Calculated properties

Formula & Space group & Case & Method & D(E) averaged from about 0.2 eV below to about 0.2 eV above EF [states/eV per atom] \\
\hline
TaTiSb(001) surface & I4/mmm, no. 139 & 21.4 Å thin film & r2SCAN+SOC & 0.700 \\